In5P3Sb2 (R3m) | PET-OMAD-S (machine-learned potential) | ΔEf -0.10 eV atom⁻¹
YWN3 (Cmcm) | DFT (r2SCAN) | ΔEf -1.20 eV atom⁻¹
Pb3MgSe2Te2 (R3m) | rSCAN (remark: doubtful: it includes the strain energy of another functional's geometry) | ΔEf -0.70 eV atom⁻¹
Sc6PdAuIn4 (I4/mmm) | DFT (r2SCAN) | ΔEf -0.66 eV atom⁻¹
ScGa2AlN4 (Pmm2) | DFT (r2SCAN) | ΔEf -1.13 eV atom⁻¹
MgZrP2 (R-3m) | DFT (PBEsol) | ΔEf -0.94 eV atom⁻¹
Sr2ZnPbTe4 (P2/m) | r²SCAN+rVV10 (remark: doubtful: it includes the strain energy of another functional's geometry) | ΔEf -1.09 eV atom⁻¹
Re3Ga (Fm-3m) | r²SCAN-L | ΔEf 0.21 eV atom⁻¹